Q: What does DFT (PBEsol) give for perovskite SrZrO3 with 2 Bi for Sr and 1 Sr vacancy in 8 formula units (lowest arrangement found, stress-free, space group Pm) (remark: not checked against measurements)?
A: The lowest zone-center optical phonon (39-atom cell, no LO-TO splitting) is 51 cm-1 and the highest zone-center optical phonon (39-atom cell, no LO-TO splitting) is 787 cm-1.